Formula; Case; Theory; Remark; Log10 of the uptake rate on Mo(110) over that on Al2O3 (150 °C); Log10 of the uptake rate on Mo(110) over that on Al2O3 (250 °C)
pair of bare Mo(110) and, as its reference, amorphous Al2O3 with 7.2 OH/nm²; "initial uptake of trimethylgallium after the inhibitor aniline (100 Pa; a layer with a one-molecule gap in each cell wherever it stays), precursor partial pressure 10 Pa"; transition-state theory on rev-vdW-DF2//r2SCAN+rVV10 (no better than guessing on published processes); "this method missed its lab check on sticking probabilities; first steps on ideal surfaces, not a film's selectivity; one patch of a glass that a learned potential made; the slab has a lower form; this approach missed its lab check on selectivity; uptake on Mo(110) may be too high"; 0.0; 0.0